DFT results

Within WC, monoclinic Ca3 Hf1 N6 Sn2 (space group C2/m, No. 12) (remark: doubtful: it includes the strain energy of another functional's geometry) is found to have a mixing enthalpy with respect to R-3m CaHfN2 and R-3m CaSnN2 of 58.10 meV/atom.